First-principles data

Compound	Space group	Functional	Result
Rb2CoPdCl6	R-3m	r2SCAN+U	number of 4p electrons per rubidium atom in filled states 6.0; occupied Rb 4p band center relative to the valence band maximum -9.12 eV; number of 3d electrons per cobalt atom in filled states 7.3; occupied Co 3d band center relative to the valence band maximum -3.36 eV; number of 4d electrons per palladium atom in filled states 8.6; occupied Pd 4d band center relative to the valence band maximum -2.10 eV
BaSrAu3	Cmcm	r2SCAN meta-GGA	average Ba Bader charge 1.38 e; average Sr Bader charge 1.38 e; average Au Bader charge -0.92 e